DFT results

At the HSE06 hybrid DFT level, MgB2C2 in I4/mcm shows an energy of formation of -0.03 eV/atom.
According to r2SCAN meta-GGA, Sc7W12ReO48 in P1 has an energy of formation of -2.68 eV/atom.